First-principles data

F at the fcc Ir Σ9 (114)[1-10] symmetric tilt GB, substituting for Ir 0.2 Å from the boundary plane, one solute atom per 1.25 nm² | DFT (r2SCAN) (remark: this method missed its lab check) | E_seg relative to a substitutional site in bulk Ir (negative if bound): -1.41 eV